Computed values

tetragonal PtPb₂ (#140); r²SCAN; lightness (L*) 84; CIELAB a* 0.00; yellowness (b*) 3; C*_ab 3
orthorhombic NiAl₃ (#63); r²SCAN; lightness (L*) 82; CIELAB a* 4; yellowness (b*) -1; C*_ab 4
orthorhombic Y₂Sc₃Pd₄Si₆ (#71); r²SCAN; lightness (L*) 75; CIELAB a* -1; yellowness (b*) 1; C*_ab 1
DyRuGa3 (Pm-3m); r²SCAN; lightness (L*) 78; CIELAB a* -2; yellowness (b*) 3; C*_ab 4
tetragonal LuNi₄P₂ (#136); r²SCAN; lightness (L*) 75; CIELAB a* 3; yellowness (b*) 8; C*_ab 8
orthorhombic La₂IrAgGe₄ (#38); r²SCAN; lightness (L*) 75; CIELAB a* 1; yellowness (b*) 2; C*_ab 2
cubic Fe₃Sb (#225); r²SCAN; lightness (L*) 78; CIELAB a* 10; yellowness (b*) 3; C*_ab 10
hexagonal CrB₂ (#194); r²SCAN; lightness (L*) 73; CIELAB a* 1; yellowness (b*) -4; C*_ab 4
tetragonal SrCuAl₂Si (#107); r²SCAN; lightness (L*) 76; CIELAB a* -6; yellowness (b*) -6; C*_ab 9
CaY3Mg8 (P3m1); r²SCAN; lightness (L*) 76; CIELAB a* 7; yellowness (b*) -5; C*_ab 9
tetragonal SrAg₂Zn₄ (#139); r²SCAN; lightness (L*) 78; CIELAB a* 2; yellowness (b*) -6; C*_ab 6
Y8GeP3Te3 (R-3m); r²SCAN+rVV10; lightness (L*) 60; CIELAB a* 3; yellowness (b*) -3; C*_ab 5
Ni12Sn3Te (P4/mmm); r²SCAN; lightness (L*) 82; CIELAB a* 1; yellowness (b*) 13; C*_ab 13
hexagonal Nb₄AuC₂As (#187); r²SCAN; lightness (L*) 76; CIELAB a* 5; yellowness (b*) 0.00; C*_ab 5
hexagonal Zr₄C₂BiS (#187); r²SCAN; lightness (L*) 78; CIELAB a* 0.00; yellowness (b*) 9; C*_ab 9
monoclinic MgPdSn₃ (#12); r²SCAN; lightness (L*) 87; CIELAB a* -1; yellowness (b*) 1; C*_ab 1
orthorhombic La₂Zn₃In₃ (#47); r²SCAN; lightness (L*) 88; CIELAB a* -2; yellowness (b*) 5; C*_ab 6
tetragonal LaIrGeP (#129); r²SCAN; lightness (L*) 71; CIELAB a* -3; yellowness (b*) -1; C*_ab 3
tetragonal Ca₂Cu₄Si₃P (#99); r²SCAN; lightness (L*) 69; CIELAB a* 2; yellowness (b*) -1; C*_ab 2
tetragonal ordered Mg₀.₅Zn₀.₅Pd (#123); r²SCAN; lightness (L*) 82; CIELAB a* 2; yellowness (b*) 6; C*_ab 6
YPtSn (Pnma); r²SCAN; lightness (L*) 71; CIELAB a* 2; yellowness (b*) 3; C*_ab 3
tetragonal Y₄Rh₃Pd (#123); r²SCAN; lightness (L*) 73; CIELAB a* 7; yellowness (b*) 11; C*_ab 13
tetragonal MnPd₇Te₂ (#139); r²SCAN; lightness (L*) 82; CIELAB a* -1; yellowness (b*) 5; C*_ab 5
orthorhombic Y₂Zn₃Si (#25); r²SCAN; lightness (L*) 72; CIELAB a* 7; yellowness (b*) 15; C*_ab 16
monoclinic Mg₂Ni₂Ge₃ (#12); r²SCAN; lightness (L*) 78; CIELAB a* 0.00; yellowness (b*) 2; C*_ab 2
austenite (Fe); r²SCAN; lightness (L*) 80; CIELAB a* -1; yellowness (b*) 8; C*_ab 8
tetragonal Sn₃AsTe₂ (#139); r²SCAN+rVV10; lightness (L*) 89; CIELAB a* 2; yellowness (b*) 2; C*_ab 3
tetragonal LaCuSi₃ (#107); r²SCAN; lightness (L*) 83; CIELAB a* 0.00; yellowness (b*) 2; C*_ab 2
HfZr2Ni9 (P4/mmm); r²SCAN; lightness (L*) 84; CIELAB a* -3; yellowness (b*) 4; C*_ab 5
cubic MgPdAgAu (#216); r²SCAN; lightness (L*) 83; CIELAB a* 1; yellowness (b*) 11; C*_ab 11
Mg2Ag6Zn3 (C2/m); r²SCAN; lightness (L*) 87; CIELAB a* 5; yellowness (b*) 0.00; C*_ab 5
rhombohedral Mg₂Pd₃Sn₂ (#160); r²SCAN; lightness (L*) 82; CIELAB a* 4; yellowness (b*) 40; C*_ab 41